At the r2SCAN+rVV10 level, monoclinic CuLa4O7 [C2/m] shows a mean atomic volume of 15.0 A^3/atom.

According to r2SCAN, monoclinic NbTi4Te8 [C2/m] has a crystal density of 6.25 g cm⁻³, a signed distance to the hull of all other phases (positive above) of 26 meV atom⁻¹, a cohesive energy of 4.11 eV per atom and a DOS at EF of 0.34 per eV per atom.

According to r2SCAN+rVV10, AgCuHgSnSe4 [I-4] has a heat of formation of -0.29 eV per atom.

According to r2SCAN, tetragonal Co4FeMn3 [P4/mmm] has a bulk elastic modulus of 205 GPa.

According to r2SCAN, interstitial H in Y3InN [Pm-3m] has a binding energy of a single interstitial H atom of -0.12 eV, a relaxation volume of one H interstitial of 0.7 Å³ and a H-induced change in net cell magnetic moment (one atom added) of 0.00 Bohr magnetons.

According to band alignment in G0W0 (on r2SCAN's bands), the (011) facet of orthorhombic Lu3SbO7 [Cmcm] has an IP (G0W0, most stable surface) of 7.68 eV and a G0W0 electron affinity of 2.51 eV.

At the r2SCAN+rVV10 level, a neutral vacancy on the Se sublattice (VSe) in cubic CdMg3Se4 [P-43m] shows a change in net magnetic moment per vacancy of 0.00 Bohr magnetons.

At the the study of doping limits (r2SCAN, against HSE06's band edges) level, rhombohedral GaBiO3 [R3c] shows a p-type doping limit relative to the valence band maximum of 1.01 eV and a depth of the n-type pinning level below the bottom of the conduction band of 1.45 eV.

At the r2SCAN level, tetragonal CuNb2Si2 [P4/mbm] shows a crystal density of 6.89 g cm⁻³, a signed distance to the hull of all other phases (positive above) of 176 meV atom⁻¹, a cohesive energy of 5.62 eV per atom and a DOS at EF of 0.73 per eV per atom.

At the r2SCAN level, the (10-1) facet of monoclinic RuLuO4 [P21/c] shows a surface energy of 1.24 J m-2.

According to r2SCAN, tetragonal Bi2LuO4I [P4/mmm] has a heat of formation of -2.06 eV per atom.

According to r2SCAN, Sc3SbSe2 [R-3m] has a magnetic moment of 0.00 Bohr magnetons per atom.

According to r2SCAN, tetragonal InPd6Mg [I4mm] has a heat of formation of -0.48 eV per atom.

At the PBEsol level, the (111) surface of Nb2OsB2 [P4/mnc] shows a surface energy of 3.28 J m-2.

At the r2SCAN+rVV10 level, tetragonal Na2K2OBr2 [I4/mmm] shows a mean atomic volume of 24.8 A^3/atom.

According to PBEsol, TaCo3Ga2 [P-3m1] has a magnetic moment of 0.33 Bohr magnetons per atom.